Calculated properties

HSE gives InAl4P4Sb (R3m) (-1.5% uniaxial strain along [11-20]) a calculated lowest direct band-gap energy E_dir of 1.357 eV.
HSE predicts that 27R-SiC (R3m) (+1.6% biaxial strain in the (0001) plane, other dimensions held) has a calculated lowest direct band-gap energy E_dir of 4.162 eV. Experiment gives unstrained SiC (cubic, F-43m) a smallest direct gap of 6.0 eV (300 K).
SOGGA11 gives KBiHf₂O₆ (P4mm) an elastic stiffness constant C11 of 217.3 GPa, an elastic stiffness constant C12 of 64.49 GPa, an elastic stiffness constant C13 of 64.65 GPa, an elastic stiffness constant C33 of 261.7 GPa and an elastic stiffness constant C44 of -242.4 GPa.
r2SCAN+rVV10 predicts that Ta₃Mn (P4/mmm) has a cell volume per atom of 16.0 Å3/atom.